Relaxed structures from a DFT study of these cases:
- a 2-atom Nb cluster on β-Si3N4(10-10) with 4.5 NH2 and 4.5 NH per nm²
- a single Nb adatom on β-Si3N4(10-10) with 4.5 NH2 and 4.5 NH per nm²
- a 3-atom Nb cluster on β-Si3N4(10-10) with 4.5 NH2 and 4.5 NH per nm²
- a 4-atom Nb cluster on β-Si3N4(10-10) with 4.5 NH2 and 4.5 NH per nm²
- a 5-atom Nb cluster on β-Si3N4(10-10) with 4.5 NH2 and 4.5 NH per nm²
- a 6-atom Nb cluster on β-Si3N4(10-10) with 4.5 NH2 and 4.5 NH per nm²

They can include metastable forms and reference structures, such as a clean host or a free molecule. Learned potentials proposed many of the starting structures, and made any amorphous part.

A slab (H30N54NbSi36, net moment 5 μB), relaxed in r2SCAN+rVV10 with the first 48 atoms held:
121
Lattice="11.5584 0 0 -1.5723 11.451 0 0 0 27.6" pbc="T T F"
H 10.956 0.417 2
H 8.768 2.326 2
H 6.58 4.234 2
H 4.391 6.142 2
H 2.203 8.051 2
H 0.014 9.96 2
H 4.838 0.961 3.159
H 2.649 2.87 3.159
H 0.461 4.778 3.159
H 9.831 6.686 3.159
H 7.642 8.595 3.159
H 5.454 10.504 3.159
Si 10.872 0.317 3.477
Si 8.683 2.225 3.477
Si 6.495 4.134 3.477
Si 4.306 6.042 3.477
Si 2.118 7.951 3.477
Si -0.071 9.859 3.477
N 5.232 0.477 3.956
N 9.247 0.663 3.975
N 3.044 2.386 3.956
N 7.058 2.571 3.975
N 0.855 4.294 3.956
N 4.87 4.48 3.975
N 10.225 6.203 3.956
N 2.681 6.388 3.975
N 8.037 8.111 3.956
N 0.493 8.297 3.975
N 5.848 10.02 3.956
N 9.863 10.205 3.975
N 0.355 1.511 4.179
N 9.725 3.42 4.179
N 7.536 5.328 4.179
N 5.348 7.237 4.179
N 3.159 9.145 4.179
N 0.971 11.054 4.179
Si 1.998 1.186 4.629
Si -0.19 3.095 4.629
Si 9.18 5.004 4.629
Si 6.991 6.912 4.629
Si 4.803 8.82 4.629
Si 2.614 10.729 4.629
Si 6.138 1.516 4.997
Si 3.95 3.425 4.997
Si 1.761 5.333 4.997
Si -0.427 7.242 4.997
Si 8.943 9.15 4.997
Si 6.754 11.059 4.997
N 7.252 0.603 5.946
N 5.064 2.505 5.94
N 2.876 4.41 5.94
N 0.691 6.324 5.95
N 10.055 8.234 5.945
N 7.869 10.145 5.947
N 2.125 1.285 6.359
N -0.081 3.177 6.352
N 9.293 5.086 6.356
N 7.118 7.002 6.359
N 4.926 8.908 6.363
N 2.738 10.818 6.36
Si 3.249 0.371 7.311
Si 1.055 2.278 7.31
Si 10.425 4.176 7.309
Si 8.245 6.088 7.312
Si 6.061 8 7.31
Si 3.872 9.919 7.311
Si 7.388 0.747 7.671
Si 5.2 2.643 7.659
Si 3.007 4.548 7.66
Si 0.817 6.455 7.682
Si 10.184 8.376 7.668
Si 8.001 10.291 7.672
N 9.022 0.418 8.143
N 6.833 2.326 8.143
N 4.65 4.222 8.115
N 2.482 6.137 8.129
N 0.272 8.055 8.119
N 9.639 9.958 8.148
N 4.174 1.431 8.284
N 1.966 3.353 8.275
N -0.229 5.254 8.28
N 9.142 7.171 8.299
N 6.956 9.079 8.304
N 4.78 10.982 8.305
N 0.165 1.247 8.382
N 9.532 3.153 8.388
N 7.348 5.066 8.397
N 5.169 6.964 8.386
N 2.976 8.888 8.399
N 0.787 10.79 8.391
Si 5.705 5.378 8.825
Si 3.529 7.313 8.823
Si 1.333 9.208 8.828
Si 10.094 1.577 8.864
Si 7.905 3.483 8.856
Si -0.851 11.126 8.852
H 5.135 10.543 9.144
H 4.39 1.086 9.208
H 9.395 6.811 9.212
H 7.278 8.661 9.166
H 1.804 3.334 9.275
H -0.196 5.079 9.288
N 5.461 5.167 10.529
N 10.048 1.297 10.566
N 7.853 3.205 10.559
N 3.396 7.197 10.584
N 1.21 8.966 10.575
N -0.892 10.869 10.566
H 4.954 4.355 10.848
H 4.038 6.461 10.898
H 0.318 9.386 10.873
H 9.733 11.029 10.936
H 9.134 1.512 10.951
H 6.948 3.237 11.002
H 3.713 8.055 11.03
H 1.299 0.044 11.072
H 10.73 1.845 11.083
H 8.52 3.729 11.115
H 1.931 9.473 11.083
H 6.172 5.44 11.19
Nb 1.219 6.703 11.172

A slab (H30N54NbSi36, net moment 3 μB), relaxed in r2SCAN+rVV10 with the first 48 atoms held:
121
Lattice="11.5584 0 0 -1.5723 11.451 0 0 0 27.6" pbc="T T F"
H 10.956 0.417 2
H 8.768 2.326 2
H 6.58 4.234 2
H 4.391 6.142 2
H 2.203 8.051 2
H 0.014 9.96 2
H 4.838 0.961 3.159
H 2.649 2.87 3.159
H 0.461 4.778 3.159
H 9.831 6.686 3.159
H 7.642 8.595 3.159
H 5.454 10.504 3.159
Si 10.872 0.317 3.477
Si 8.683 2.225 3.477
Si 6.495 4.134 3.477
Si 4.306 6.042 3.477
Si 2.118 7.951 3.477
Si -0.071 9.859 3.477
N 5.232 0.477 3.956
N 9.247 0.663 3.975
N 3.044 2.386 3.956
N 7.058 2.571 3.975
N 0.855 4.294 3.956
N 4.87 4.48 3.975
N 10.225 6.203 3.956
N 2.681 6.388 3.975
N 8.037 8.111 3.956
N 0.493 8.297 3.975
N 5.848 10.02 3.956
N 9.863 10.205 3.975
N 0.355 1.511 4.179
N 9.725 3.42 4.179
N 7.536 5.328 4.179
N 5.348 7.237 4.179
N 3.159 9.145 4.179
N 0.971 11.054 4.179
Si 1.998 1.186 4.629
Si -0.19 3.095 4.629
Si 9.18 5.004 4.629
Si 6.991 6.912 4.629
Si 4.803 8.82 4.629
Si 2.614 10.729 4.629
Si 6.138 1.516 4.997
Si 3.95 3.425 4.997
Si 1.761 5.333 4.997
Si -0.427 7.242 4.997
Si 8.943 9.15 4.997
Si 6.754 11.059 4.997
N 7.249 0.593 5.941
N 5.062 2.506 5.942
N 2.877 4.42 5.947
N 0.69 6.329 5.947
N 10.056 8.235 5.945
N 7.868 10.142 5.943
N 2.119 1.268 6.356
N -0.061 3.183 6.359
N 9.304 5.088 6.362
N 7.116 6.991 6.363
N 4.933 8.911 6.359
N 2.735 10.814 6.354
Si 3.248 0.357 7.312
Si 1.059 2.262 7.312
Si 10.431 4.173 7.313
Si 8.246 6.083 7.318
Si 6.062 8.005 7.31
Si 3.867 9.911 7.307
Si 7.387 0.74 7.662
Si 5.195 2.633 7.665
Si 2.999 4.551 7.67
Si 0.814 6.466 7.672
Si 10.186 8.377 7.671
Si 8.002 10.286 7.668
N 9.024 0.415 8.127
N 6.841 2.325 8.113
N 4.644 4.223 8.135
N 0.265 8.044 8.141
N 9.637 9.956 8.14
N 2.455 6.133 8.153
N 4.145 1.441 8.286
N 1.957 3.346 8.305
N -0.224 5.254 8.302
N 9.151 7.16 8.306
N 6.972 9.068 8.296
N 4.775 10.985 8.276
N 0.172 1.234 8.391
N 9.547 3.143 8.39
N 7.357 5.05 8.411
N 5.166 6.965 8.385
N 2.976 8.877 8.38
N 0.786 10.776 8.383
Si 5.718 5.384 8.805
Si 3.527 7.303 8.837
Si 10.096 1.561 8.85
Si 7.911 3.456 8.874
Si 1.34 9.202 8.854
Si -0.844 11.106 8.86
H 2.278 2.928 9.169
H 0.108 4.826 9.156
H 9.5 6.726 9.151
H 7.282 8.664 9.169
H 4.275 1.212 9.269
H 4.822 10.786 9.265
N 10.019 1.263 10.552
N 7.749 3.169 10.558
N 5.54 5.201 10.578
N 3.484 7.067 10.563
N 1.284 8.923 10.559
N -0.89 10.836 10.565
H 4.648 5.672 10.83
H 9.088 1.384 10.933
H 2.542 7.225 10.916
H 0.36 9.128 10.93
H 9.766 11.083 10.96
H 10.668 1.798 11.116
H 6.267 5.725 11.068
H 4.079 7.731 11.051
H 1.949 9.481 11.084
H -0.167 11.322 11.083
H 8.496 3.487 11.17
H 4.879 1.527 11.281
Nb 5.864 3.107 11.268

A slab (H30N54NbSi36, net moment 5 μB), relaxed in PBEsol with the first 48 atoms held:
121
Lattice="11.5584 0 0 -1.5723 11.451 0 0 0 27.6" pbc="T T F"
H 10.956 0.417 2
H 8.768 2.326 2
H 6.58 4.234 2
H 4.391 6.142 2
H 2.203 8.051 2
H 0.014 9.96 2
H 4.838 0.961 3.159
H 2.649 2.87 3.159
H 0.461 4.778 3.159
H 9.831 6.686 3.159
H 7.642 8.595 3.159
H 5.454 10.504 3.159
Si 10.872 0.317 3.477
Si 8.683 2.225 3.477
Si 6.495 4.134 3.477
Si 4.306 6.042 3.477
Si 2.118 7.951 3.477
Si -0.071 9.859 3.477
N 5.232 0.477 3.956
N 9.247 0.663 3.975
N 3.044 2.386 3.956
N 7.058 2.571 3.975
N 0.855 4.294 3.956
N 4.87 4.48 3.975
N 10.225 6.203 3.956
N 2.681 6.388 3.975
N 8.037 8.111 3.956
N 0.493 8.297 3.975
N 5.848 10.02 3.956
N 9.863 10.205 3.975
N 0.355 1.511 4.179
N 9.725 3.42 4.179
N 7.536 5.328 4.179
N 5.348 7.237 4.179
N 3.159 9.145 4.179
N 0.971 11.054 4.179
Si 1.998 1.186 4.629
Si -0.19 3.095 4.629
Si 9.18 5.004 4.629
Si 6.991 6.912 4.629
Si 4.803 8.82 4.629
Si 2.614 10.729 4.629
Si 6.138 1.516 4.997
Si 3.95 3.425 4.997
Si 1.761 5.333 4.997
Si -0.427 7.242 4.997
Si 8.943 9.15 4.997
Si 6.754 11.059 4.997
N 5.068 2.512 5.946
N 2.875 4.409 5.946
N 7.257 0.609 5.952
N 0.692 6.325 5.96
N 10.055 8.236 5.951
N 7.873 10.15 5.953
N 2.135 1.289 6.365
N -0.078 3.176 6.358
N 9.293 5.085 6.362
N 7.123 7.004 6.366
N 4.932 8.912 6.37
N 2.744 10.82 6.366
Si 3.259 0.377 7.325
Si 1.064 2.283 7.32
Si 10.432 4.181 7.321
Si 8.252 6.094 7.327
Si 6.068 8.007 7.323
Si 3.882 9.929 7.324
Si 7.394 0.753 7.682
Si 5.206 2.646 7.671
Si 3.017 4.553 7.668
Si 0.824 6.462 7.701
Si 10.187 8.384 7.677
Si 8.006 10.298 7.684
N 4.66 4.228 8.13
N 2.495 6.144 8.132
N 0.276 8.066 8.128
N 9.03 0.426 8.157
N 6.841 2.333 8.16
N 9.645 9.966 8.164
N 4.193 1.423 8.316
N 1.978 3.355 8.294
N -0.232 5.262 8.304
N 9.138 7.183 8.33
N 6.961 9.085 8.338
N 4.797 10.981 8.34
N 0.178 1.256 8.409
N 9.543 3.16 8.417
N 7.359 5.075 8.43
N 5.178 6.974 8.413
N 2.988 8.9 8.424
N 0.798 10.795 8.412
Si 10.103 1.581 8.893
Si 7.913 3.487 8.887
Si 5.711 5.386 8.853
Si 3.53 7.321 8.852
Si 1.341 9.209 8.856
Si -0.84 11.131 8.877
H 7.397 8.583 9.117
H 5.275 10.45 9.076
H 4.556 0.968 9.155
H 9.473 6.766 9.204
H 1.836 3.318 9.305
H -0.17 5.074 9.324
N 10.054 1.297 10.603
N 7.864 3.201 10.598
N 5.442 5.182 10.566
N 3.403 7.2 10.624
N 1.198 8.982 10.615
N -0.881 10.878 10.602
H 4.941 4.346 10.868
H 4.066 6.447 10.921
H 0.297 9.444 10.895
H 9.121 1.544 10.964
H 6.944 3.244 11.033
H 9.728 11.079 10.954
H 1.315 0.08 11.09
H 10.73 1.878 11.111
H 8.528 3.755 11.147
Nb 1.245 6.754 11.068
H 3.737 8.07 11.062
H 1.936 9.493 11.119
H 6.172 5.441 11.23

A slab (H30N54NbSi36, net moment 4.9 μB), relaxed in rev-vdW-DF2 with the first 48 atoms held:
121
Lattice="11.5584 0 0 -1.5723 11.451 0 0 0 27.6" pbc="T T F"
H 10.956 0.417 2
H 8.768 2.326 2
H 6.58 4.234 2
H 4.391 6.142 2
H 2.203 8.051 2
H 0.014 9.96 2
H 4.838 0.961 3.159
H 2.649 2.87 3.159
H 0.461 4.778 3.159
H 9.831 6.686 3.159
H 7.642 8.595 3.159
H 5.454 10.504 3.159
Si 10.872 0.317 3.477
Si 8.683 2.225 3.477
Si 6.495 4.134 3.477
Si 4.306 6.042 3.477
Si 2.118 7.951 3.477
Si -0.071 9.859 3.477
N 5.232 0.477 3.956
N 9.247 0.663 3.975
N 3.044 2.386 3.956
N 7.058 2.571 3.975
N 0.855 4.294 3.956
N 4.87 4.48 3.975
N 10.225 6.203 3.956
N 2.681 6.388 3.975
N 8.037 8.111 3.956
N 0.493 8.297 3.975
N 5.848 10.02 3.956
N 9.863 10.205 3.975
N 0.355 1.511 4.179
N 9.725 3.42 4.179
N 7.536 5.328 4.179
N 5.348 7.237 4.179
N 3.159 9.145 4.179
N 0.971 11.054 4.179
Si 1.998 1.186 4.629
Si -0.19 3.095 4.629
Si 9.18 5.004 4.629
Si 6.991 6.912 4.629
Si 4.803 8.82 4.629
Si 2.614 10.729 4.629
Si 6.138 1.516 4.997
Si 3.95 3.425 4.997
Si 1.761 5.333 4.997
Si -0.427 7.242 4.997
Si 8.943 9.15 4.997
Si 6.754 11.059 4.997
N 7.253 0.604 5.957
N 5.065 2.506 5.951
N 2.876 4.41 5.951
N 0.693 6.326 5.96
N 10.056 8.236 5.956
N 7.87 10.146 5.958
N 2.125 1.286 6.37
N -0.081 3.177 6.363
N 9.291 5.086 6.366
N 7.117 7.002 6.37
N 4.926 8.909 6.373
N 2.739 10.819 6.371
Si 3.258 0.382 7.332
Si 1.064 2.288 7.331
Si 10.433 4.187 7.331
Si 8.253 6.099 7.334
Si 6.07 8.011 7.332
Si 3.881 9.93 7.333
Si 7.403 0.763 7.688
Si 5.214 2.658 7.676
Si 3.022 4.564 7.677
Si 0.831 6.471 7.699
Si 10.198 8.392 7.686
Si 8.015 10.307 7.691
N 4.669 4.244 8.134
N 2.5 6.157 8.145
N 0.291 8.075 8.138
N 9.042 0.44 8.161
N 6.853 2.348 8.161
N 9.658 9.979 8.17
N 4.184 1.446 8.311
N 1.977 3.367 8.303
N -0.219 5.268 8.307
N 9.153 7.186 8.326
N 6.967 9.095 8.332
N 4.792 10.998 8.332
N 0.186 1.272 8.439
N 9.553 3.177 8.446
N 5.189 6.988 8.445
N 0.808 10.813 8.447
N 7.368 5.09 8.455
N 2.996 8.912 8.454
Si 10.108 1.593 8.916
Si 7.918 3.498 8.908
Si 5.719 5.394 8.876
Si 3.54 7.328 8.873
Si 1.347 9.223 8.876
Si -0.836 11.143 8.902
H 7.277 8.68 9.21
H 5.13 10.565 9.191
H 4.383 1.11 9.251
H 1.818 3.342 9.311
H -0.196 5.101 9.326
H 9.39 6.835 9.257
N 10.042 1.288 10.624
N 7.845 3.195 10.617
N 5.446 5.166 10.586
N 3.389 7.196 10.648
N 1.202 8.968 10.636
N -0.892 10.868 10.626
H 4.943 4.333 10.887
H 0.3 9.405 10.924
H 9.11 1.501 10.994
H 6.923 3.205 11.046
H 4.036 6.445 10.957
H 9.717 11.026 10.985
H 1.291 0.058 11.143
H 3.722 8.06 11.098
H 10.713 1.849 11.159
H 8.495 3.738 11.193
Nb 1.222 6.729 11.204
H 1.928 9.486 11.151
H 6.161 5.433 11.261

A slab (H30N54Nb2Si36), relaxed in r2SCAN+rVV10 with the first 48 atoms held:
122
Lattice="11.5584 0 0 -1.5723 11.451 0 0 0 27.6" pbc="T T F"
H 10.956 0.417 2
H 8.768 2.326 2
H 6.58 4.234 2
H 4.391 6.142 2
H 2.203 8.051 2
H 0.014 9.96 2
H 4.838 0.961 3.159
H 2.649 2.87 3.159
H 0.461 4.778 3.159
H 9.831 6.686 3.159
H 7.642 8.595 3.159
H 5.454 10.504 3.159
Si 10.872 0.317 3.477
Si 8.683 2.225 3.477
Si 6.495 4.134 3.477
Si 4.306 6.042 3.477
Si 2.118 7.951 3.477
Si -0.071 9.859 3.477
N 5.232 0.477 3.956
N 9.247 0.663 3.975
N 3.044 2.386 3.956
N 7.058 2.571 3.975
N 0.855 4.294 3.956
N 4.87 4.48 3.975
N 10.225 6.203 3.956
N 2.681 6.388 3.975
N 8.037 8.111 3.956
N 0.493 8.297 3.975
N 5.848 10.02 3.956
N 9.863 10.205 3.975
N 0.355 1.511 4.179
N 9.725 3.42 4.179
N 7.536 5.328 4.179
N 5.348 7.237 4.179
N 3.159 9.145 4.179
N 0.971 11.054 4.179
Si 1.998 1.186 4.629
Si -0.19 3.095 4.629
Si 9.18 5.004 4.629
Si 6.991 6.912 4.629
Si 4.803 8.82 4.629
Si 2.614 10.729 4.629
Si 6.138 1.516 4.997
Si 3.95 3.425 4.997
Si 1.761 5.333 4.997
Si -0.427 7.242 4.997
Si 8.943 9.15 4.997
Si 6.754 11.059 4.997
N 5.069 2.514 5.948
N 0.69 6.319 5.947
N 10.053 8.223 5.94
N 7.866 10.141 5.948
N 7.258 0.606 5.953
N 2.88 4.419 5.952
N 9.298 5.096 6.349
N 7.098 7.005 6.348
N 2.123 1.281 6.359
N -0.071 3.187 6.356
N 4.915 8.914 6.358
N 2.73 10.823 6.359
Si 3.237 0.363 7.318
Si 1.057 2.274 7.31
Si 10.431 4.193 7.302
Si 8.237 6.098 7.29
Si 6.05 8.008 7.303
Si 3.853 9.911 7.31
Si 7.39 0.728 7.682
Si 5.192 2.64 7.673
Si 3.004 4.558 7.68
Si 0.817 6.46 7.674
Si 10.174 8.35 7.665
Si 8.001 10.272 7.673
N 0.26 8.038 8.124
N 9.638 9.934 8.124
N 9.032 0.401 8.169
N 6.83 2.306 8.166
N 4.646 4.221 8.162
N 2.46 6.141 8.161
N 4.161 1.427 8.298
N 1.973 3.342 8.279
N 7.313 5.042 8.312
N -0.218 5.252 8.28
N 9.128 7.156 8.277
N 6.945 9.078 8.296
N 4.766 10.977 8.306
N 0.166 1.24 8.383
N 9.525 3.161 8.37
N 5.149 6.981 8.376
N 2.95 8.892 8.387
N 0.77 10.791 8.406
Si 7.895 3.506 8.804
Si 5.713 5.415 8.808
Si 1.307 9.2 8.846
Si -0.881 11.106 8.846
Si 10.089 1.594 8.85
Si 3.516 7.322 8.851
H 4.465 1.015 9.169
H 7.134 8.75 9.239
H 5.076 10.556 9.171
H 2.002 3.142 9.268
H -0.349 5.182 9.283
H 9.03 7.043 9.297
N 1.172 8.864 10.533
N -1.183 10.894 10.529
N 9.91 1.565 10.575
N 7.878 3.442 10.577
N 5.651 5.379 10.58
N 3.509 7.117 10.574
H 8.459 2.616 10.827
H 4.74 5.821 10.823
H 10.044 9.987 10.831
H 0.266 8.561 10.86
H 10.219 0.681 10.969
H 10.45 2.301 11.029
H 6.959 3.251 10.967
H 5.608 4.439 10.963
H 2.587 7.291 10.965
H 4.16 7.742 11.046
H 1.583 9.499 11.203
H -0.573 11.3 11.223
Nb 8.891 5.278 11.561
Nb 7.266 6.598 11.694

A slab (H30N54Nb2Si36, net moment 2 μB), relaxed in r2SCAN+rVV10 with the first 48 atoms held:
122
Lattice="11.5584 0 0 -1.5723 11.451 0 0 0 27.6" pbc="T T F"
H 10.956 0.417 2
H 8.768 2.326 2
H 6.58 4.234 2
H 4.391 6.142 2
H 2.203 8.051 2
H 0.014 9.96 2
H 4.838 0.961 3.159
H 2.649 2.87 3.159
H 0.461 4.778 3.159
H 9.831 6.686 3.159
H 7.642 8.595 3.159
H 5.454 10.504 3.159
Si 10.872 0.317 3.477
Si 8.683 2.225 3.477
Si 6.495 4.134 3.477
Si 4.306 6.042 3.477
Si 2.118 7.951 3.477
Si -0.071 9.859 3.477
N 5.232 0.477 3.956
N 9.247 0.663 3.975
N 3.044 2.386 3.956
N 7.058 2.571 3.975
N 0.855 4.294 3.956
N 4.87 4.48 3.975
N 10.225 6.203 3.956
N 2.681 6.388 3.975
N 8.037 8.111 3.956
N 0.493 8.297 3.975
N 5.848 10.02 3.956
N 9.863 10.205 3.975
N 0.355 1.511 4.179
N 9.725 3.42 4.179
N 7.536 5.328 4.179
N 5.348 7.237 4.179
N 3.159 9.145 4.179
N 0.971 11.054 4.179
Si 1.998 1.186 4.629
Si -0.19 3.095 4.629
Si 9.18 5.004 4.629
Si 6.991 6.912 4.629
Si 4.803 8.82 4.629
Si 2.614 10.729 4.629
Si 6.138 1.516 4.997
Si 3.95 3.425 4.997
Si 1.761 5.333 4.997
Si -0.427 7.242 4.997
Si 8.943 9.15 4.997
Si 6.754 11.059 4.997
N 7.249 0.591 5.949
N 0.682 6.322 5.945
N 10.058 8.232 5.936
N 7.866 10.132 5.934
N 5.07 2.509 5.957
N 2.878 4.415 5.951
N 2.102 1.267 6.357
N -0.072 3.18 6.356
N 9.307 5.103 6.36
N 7.133 7.04 6.366
N 4.913 8.921 6.354
N 2.713 10.813 6.354
Si 3.224 0.352 7.312
Si 1.04 2.257 7.315
Si 10.415 4.161 7.308
Si 8.224 6.081 7.308
Si 6.026 7.991 7.304
Si 3.832 9.893 7.307
Si 7.995 10.278 7.646
Si 7.371 0.722 7.676
Si 5.195 2.641 7.692
Si 3.002 4.545 7.683
Si 0.808 6.459 7.669
Si 10.195 8.375 7.651
N 9.013 0.381 8.123
N 2.428 6.12 8.143
N 0.255 8.041 8.138
N 9.632 9.948 8.087
N 6.832 2.286 8.185
N 4.638 4.216 8.185
N 4.146 1.423 8.284
N 1.939 3.344 8.293
N 7.316 5.029 8.321
N -0.267 5.266 8.304
N 5.104 6.957 8.323
N 9.154 7.144 8.345
N 6.973 9.039 8.328
N 4.781 10.937 8.287
N 0.145 1.236 8.401
N 9.523 3.125 8.369
N 2.94 8.869 8.376
N 0.76 10.786 8.398
Si 5.715 5.426 8.846
Si 3.491 7.29 8.849
Si 10.054 1.553 8.856
Si 7.889 3.489 8.861
H 9.76 6.523 8.894
Si 1.318 9.204 8.878
Si -0.881 11.101 8.855
H 6.37 9.416 9.069
H 2.106 3.041 9.241
H 0.017 4.882 9.196
H 4.165 1.231 9.275
H 4.603 10.919 9.283
Nb 8.116 8.175 10.28
N 9.751 1.345 10.533
N 3.441 6.998 10.541
N -1.014 10.764 10.526
N 7.726 3.486 10.576
N 5.71 5.396 10.592
N 1.282 8.92 10.569
H 9.509 0.409 10.841
H 6.131 4.526 10.934
H 2.513 7.118 10.932
H 9.661 10.417 10.9
H 8.107 2.641 10.992
H 8.182 4.288 11.012
H 4.761 5.507 10.952
H 0.4 9.164 11.004
H 4.095 7.558 11.095
H 2.044 9.312 11.107
H 10.357 1.781 11.214
H -0.538 11.336 11.209
Nb 6.839 7.154 11.616

A slab (H30N54Nb2Si36, net moment 2 μB), relaxed in r2SCAN+rVV10 with the first 48 atoms held:
122
Lattice="11.5584 0 0 -1.5723 11.451 0 0 0 27.6" pbc="T T F"
H 10.956 0.417 2
H 8.768 2.326 2
H 6.58 4.234 2
H 4.391 6.142 2
H 2.203 8.051 2
H 0.014 9.96 2
H 4.838 0.961 3.159
H 2.649 2.87 3.159
H 0.461 4.778 3.159
H 9.831 6.686 3.159
H 7.642 8.595 3.159
H 5.454 10.504 3.159
Si 10.872 0.317 3.477
Si 8.683 2.225 3.477
Si 6.495 4.134 3.477
Si 4.306 6.042 3.477
Si 2.118 7.951 3.477
Si -0.071 9.859 3.477
N 5.232 0.477 3.956
N 9.247 0.663 3.975
N 3.044 2.386 3.956
N 7.058 2.571 3.975
N 0.855 4.294 3.956
N 4.87 4.48 3.975
N 10.225 6.203 3.956
N 2.681 6.388 3.975
N 8.037 8.111 3.956
N 0.493 8.297 3.975
N 5.848 10.02 3.956
N 9.863 10.205 3.975
N 0.355 1.511 4.179
N 9.725 3.42 4.179
N 7.536 5.328 4.179
N 5.348 7.237 4.179
N 3.159 9.145 4.179
N 0.971 11.054 4.179
Si 1.998 1.186 4.629
Si -0.19 3.095 4.629
Si 9.18 5.004 4.629
Si 6.991 6.912 4.629
Si 4.803 8.82 4.629
Si 2.614 10.729 4.629
Si 6.138 1.516 4.997
Si 3.95 3.425 4.997
Si 1.761 5.333 4.997
Si -0.427 7.242 4.997
Si 8.943 9.15 4.997
Si 6.754 11.059 4.997
N 2.874 4.409 5.945
N 0.682 6.314 5.927
N 10.052 8.222 5.928
N 7.865 10.132 5.947
N 7.259 0.606 5.965
N 5.075 2.512 5.964
N 2.107 1.263 6.36
N -0.057 3.192 6.352
N 9.321 5.138 6.359
N 7.094 7.031 6.351
N 4.889 8.913 6.36
N 2.701 10.802 6.364
Si 3.222 0.349 7.326
Si 1.044 2.255 7.309
Si 10.422 4.18 7.289
Si 8.217 6.101 7.288
Si 6.015 7.998 7.309
Si 3.831 9.898 7.325
Si 0.821 6.479 7.639
Si 10.207 8.373 7.64
Si 7.384 0.743 7.705
Si 5.204 2.644 7.704
Si 2.994 4.545 7.667
Si 7.993 10.262 7.67
N 0.299 8.072 8.019
N 2.44 6.128 8.107
N 9.64 9.928 8.111
N 9.021 0.371 8.181
N 6.843 2.323 8.246
N 4.614 4.214 8.178
N 4.14 1.433 8.291
N 9.521 3.116 8.294
N 1.922 3.357 8.296
N 7.28 5.072 8.296
N -0.228 5.26 8.315
N 9.165 7.147 8.309
N 6.974 9.029 8.292
N 4.764 10.969 8.289
N 0.153 1.233 8.388
N 5.116 6.982 8.388
N 2.949 8.881 8.438
N 0.756 10.795 8.439
Si 10.068 1.577 8.847
Si 5.678 5.402 8.847
Si 7.938 3.565 8.862
Si 3.481 7.282 8.862
Si 1.295 9.201 8.866
Si -0.903 11.105 8.864
H 0.343 4.713 8.967
H 8.583 7.592 9.025
H 2.123 3.034 9.233
H 4.183 1.22 9.277
H 6.688 9.116 9.258
H 4.626 10.91 9.287
Nb 9.93 5.829 10.175
N 3.291 6.952 10.529
N -1.206 10.881 10.532
N 9.843 1.551 10.556
N 8.186 3.84 10.556
N 5.685 5.164 10.554
N 1.038 8.907 10.579
H 2.465 6.468 10.868
H 10.036 9.982 10.887
H 9.953 0.628 10.956
H 8.599 3.041 11.029
H 7.342 4.133 11.038
H 4.76 5.141 10.961
H 10.456 2.181 11.069
H 6.234 5.847 11.07
H 1.879 8.595 11.053
H 0.661 9.711 11.069
H 0.71 0.033 11.263
H 3.842 7.353 11.27
Nb -0.567 7.064 11.533
